Computed values

PET-OMAD-S (machine-learned potential) predicts that a P_{Ge} center (site 3 of 6) in tin germanide (SnGe5) (space group P-4m2) (on 1 of 20 sublattice sites) has a substitution energy of 0.5 eV.
DFT-PBEsol gives a Zn_{Ag} center (site 1 of 2) in Ag2BeSiTe4 (space group I-4) (on 1 of 16 sublattice sites) (remark: doubtful) a substitution energy of 0.4 eV.
DFT (LDA) predicts that a Zn_{Cd} center (site 3 of 4) in cadmium mercury telluride (Cd4Hg3Te7) (space group C2) (on 1 of 8 sublattice sites) (remark: doubtful: it includes the strain energy of another functional's geometry) has a substitution energy of 0.0 eV.
r2SCAN+rVV10 gives an In_{Cd} center (site 4 of 6) in HgCd6S4Se3 (space group R3m) (on 1 of 18 sublattice sites) (remark: doubtful: it includes the strain energy of another functional's geometry) a substitution energy of 0.8 eV.
hybrid DFT (HSE06) gives a W_{Hf} center in scandium hafnium boride (ScHf2B6) (space group P-31m) (on 1 of 12 sublattice sites) (remark: doubtful: it includes the strain energy of another functional's geometry) a substitution energy of 1.6 eV.
PET-OMat-S (machine-learned potential) gives a Zn_{Al} center (5-fold site) in intermetallic Y3Ag3Al8 (space group C2/m) (on 1 of 16 sublattice sites) a substitution energy of 0.0 eV.
DFT (r2SCAN) gives a Bi_{Si} center in ε-FeSi (space group P213) (on 1 of 16 sublattice sites) (remark: doubtful: it includes the strain energy of another functional's geometry) a substitution energy of 4.7 eV.
rev-vdW-DF2 predicts that Se substituting for Te in V3Te2 (space group I4/mmm) (1 in 10) (remark: doubtful: it includes the strain energy of another functional's geometry) has a substitution energy of -0.9 eV.
DFT (r2SCAN) predicts that a C_{N} center (site 6 of 6) in hafnium zirconium titanium nitride (HfZr4TiN6) (space group P4mm) (on 1 of 24 sublattice sites) has a substitution energy of 1.4 eV.
MACE-MPA-0 (machine-learned potential) gives an Al_{P} center in Cu3PS4 (space group Pmn21) (on 1 of 4 sublattice sites) a substitution energy of -2.1 eV.
r2SCAN+D3(BJ) predicts that a Br_{Te} center (site 3 of 3) in silver vanadium telluride (Ag3VTe4) (space group Pmn21) (on 1 of 16 sublattice sites) (remark: doubtful: it includes the strain energy of another functional's geometry) has a substitution energy of -1.1 eV.
WC predicts that a Mn_{Ti} center in cubic TiSrO3 (on 1 of 8 sublattice sites) (remark: doubtful: it includes the strain energy of another functional's geometry) has a substitution energy of 4.3 eV.
HSE06+D3(BJ) predicts that a P_{Te} center in GeBiTe3 (space group P-31m) (on 1 of 18 sublattice sites) (remark: doubtful: it includes the strain energy of another functional's geometry) has a substitution energy of 1.2 eV.
DFT-PBEsol predicts that a Ca_{Sr} center in intermetallic SrCuAl2 (space group R-3m) (on 1 of 8 sublattice sites) has a substitution energy of 0.0 eV.
DFT (r2SCAN) gives a vanadium substitutional on niobium in lithium niobium telluride (LiNbTe2) (space group P63/mmc) (on 1 of 8 sublattice sites) a substitution energy of 0.8 eV.
DFT-PBEsol gives a Ge_{Ga} center (site 3 of 3) in intermetallic Sr2Ga3 (space group C2/c) (on 1 of 18 sublattice sites) a substitution energy of -0.6 eV.
DFT (r2SCAN) predicts that a S_{O} center (site 2 of 3) in high-temperature BaSiO3 (on 1 of 24 sublattice sites) has a substitution energy of 2.9 eV.
optB86b-vdW gives Re substituting for Mo in VMoSb4 (space group Cm) (1 in 6) (remark: doubtful: it includes the strain energy of another functional's geometry) a substitution energy of 0.9 eV.
PET-MAD-S 1.6 (machine-learned potential) predicts that a Sr_{Cs} center in cesium indium fluoride (Cs2InF5) (space group P4/mmm) (on 1 of 8 sublattice sites) has a substitution energy of -1.7 eV.
DFT (r2SCAN) predicts that a Se_{P} center (site 3 of 7) in indium gallium aluminum phosphide (In4GaAl2P7) (space group Imm2) (on 1 of 14 sublattice sites) has a substitution energy of 0.6 eV.
PET-OMAD-S (machine-learned potential) predicts that an Al_{Ge} center in ruthenium zinc gallium germanide (Ru4Zn2GaGe) (space group P4/mmm) (on 1 of 4 sublattice sites) has a substitution energy of -0.3 eV.
PET-OMat-S (machine-learned potential) predicts that a Ga_{Zn} center (site 2 of 2) in magnesium tin zinc oxide (MgSnZn2O4) (space group Cm) (on 1 of 8 sublattice sites) has a substitution energy of -0.5 eV.
r2SCAN+rVV10 predicts that a Nb_{V} center (next to 2 Ru and 6 V) in intermetallic V8Ru (space group I4/mmm) (on 1 of 24 sublattice sites) has a substitution energy of 0.4 eV.
PET-OMat-S (machine-learned potential) predicts that a Pt_{Sn} center in stannite SnCdCu2S4 (space group I-42m) (on 1 of 5 sublattice sites) has a substitution energy of 1.8 eV.
GAM predicts that an In_{Cu} center in stannite ZnCu2SiTe4 (on 1 of 8 sublattice sites) (remark: doubtful) has a substitution energy of 1.2 eV.
DFT (LDA) predicts that a Pb_{Ni} center in intermetallic V3Ni (space group Pm-3n) (on 1 of 8 sublattice sites) (remark: doubtful: it includes the strain energy of another functional's geometry) has a substitution energy of 2.4 eV.
hybrid DFT (HSE06) predicts that a Sr_{Sc} center in delafossite CuScO2 (space group R-3m) (on 1 of 7 sublattice sites) (remark: doubtful: it includes the strain energy of another functional's geometry) has a substitution energy of 4.4 eV.
optB88-vdW predicts that a C_{N} center (site 1 of 2) in Sc10Ge4N3 (space group I4/mmm) (on 1 of 6 sublattice sites) (remark: doubtful: it includes the strain energy of another functional's geometry) has a substitution energy of 2.2 eV.
MACE-MPA-0 (machine-learned potential) predicts that a Ti_{Ta} center in AlB2-type TaB2 (space group P6/mmm) (on 1 of 8 sublattice sites) has a substitution energy of -1.5 eV.
optB88-vdW predicts that a Zn_{Pt} center in intermetallic Mg5YPt (space group Cmcm) (on 1 of 6 sublattice sites) (remark: doubtful: it includes the strain energy of another functional's geometry) has a substitution energy of 2.0 eV.
DFT (r2SCAN) predicts that an Y_{Sr} center in strontium gold indium germanide (SrAuIn2Ge) (space group I4mm) (on 1 of 5 sublattice sites) (remark: doubtful: it includes the strain energy of another functional's geometry) has a substitution energy of 0.8 eV.
PET-MAD-S 1.6+D3(BJ) (machine-learned potential) predicts that a Sb_{Zn} center (site 2 of 2) in monoclinic ZnAs2 (on 1 of 8 sublattice sites) has a substitution energy of 2.3 eV.